Formula & Space group & Method & Remark & Result \\
\hline
Cs2UI2Cl4 & I4/mmm & HSE & - & largest sphere-integrated U moment magnitude 1.86 μ_B \\
Ba2PdCu3Sb4 & P-4m2 & r²SCAN & - & number of electrons in occupied 5s states per Sb atom 1.8; DOS-weighted average of E − E$_{F}$ over occupied Sb 5s states -9.46 eV; number of electrons in occupied 5p states per Sb atom 4.0; DOS-weighted average of E − E$_{F}$ over occupied Sb 5p states -2.97 eV \\
cubic Zn$_{7}$Ru$_{9}$Sb$_{8}$ & Fm$\bar{3}$m, no. 225 & r²SCAN & - & average partial charge on ruthenium by Bader partitioning -0.50 e; average partial charge on zinc by Bader partitioning 0.38 e; average partial charge on antimony by Bader partitioning 0.23 e \\
monoclinic CaNa$_{2}$I$_{2}$Br$_{2}$ & C2/m, no. 12 & r2SCAN with spin–orbit coupling & - & spin-orbit-induced spin splitting in the valence band 0.00 meV; VB spin-splitting coefficient α 0.00 eV Å; conduction-electron spin splitting 0.00 meV; spin-splitting parameter α of the conduction band 0.00 eV Å \\
monoclinic Y$_{2}$PrK$_{3}$Te$_{6}$ & C2/m, no. 12 & r2SCAN+rVV10 shifted to the HSE06 gap & 4f levels left out & computed energy difference ΔE (absorption onset minus band gap) 0.87 eV; lowest photon energy with direct absorption coefficient α$_{dir}$ ≥ 10 μm⁻¹ 2.91 eV; direct contribution to the absorption coefficient at 589 nm 0.00 per μm; theoretical maximum power conversion efficiency of a 0.5 μm thick solar cell from direct absorption 4.8 % \\
tetragonal ordered Hf$_{0.5}$Zr$_{0.5}$RhCuIn & P$\bar{4}$m2, no. 115 & r²SCAN & - & Hf 5d PDOS at E$_{F}$ (states/eV/Hf atom) 0.99; Zr 4d PDOS at E$_{F}$ (states/eV/Zr atom) 1.15; Rh 4d PDOS at E$_{F}$ (states/eV/Rh atom) 0.49; Cu 3d PDOS at E$_{F}$ (states/eV/Cu atom) 0.22; In 5s PDOS at E$_{F}$ (states/eV/In atom) 0.026; In 5p PDOS at E$_{F}$ (states/eV/In atom) 0.42 \\
InCrSbO6 & P42nm & r2SCAN+U & - & bulk modulus 213 GPa \\
orthorhombic ordered Zr$_{0.5}$Ti$_{0.5}$Co & Cmcm, no. 63 & r²SCAN & - & average partial charge on zirconium by Bader partitioning 1.37 e; average partial charge on titanium by Bader partitioning 1.29 e; average partial charge on cobalt by Bader partitioning -1.33 e \\